First-principles data

Compound, Symmetry, Functional, Result
cesium lithium plutonium bromide (Cs3Li2PuBr9), "P-3m1, no. 164", r2SCAN+rVV10, "sizes of spin moments (with spin-orbit coupling, Pu) 3.81 μB"
CoRh5Ir2, I4/mmm, DFT (r2SCAN), "sizes of spin moments (with spin-orbit coupling, Co) 2.18 μB"
potassium sodium neptunium oxide (KNaNpO3), "P21/m, no. 11", DFT (r2SCAN), "sizes of spin moments (with spin-orbit coupling, Np) 2.31 μB; net spin moment (with spin-orbit coupling) 2.86 μB per formula unit"
cerium iridium gallium hydride (CeIrGaH), "P4/nmm, no. 129", DFT (r2SCAN), "sizes of spin moments (with spin-orbit coupling, Ce) 0.73 μB; net spin moment (with spin-orbit coupling) 0.85 μB per formula unit"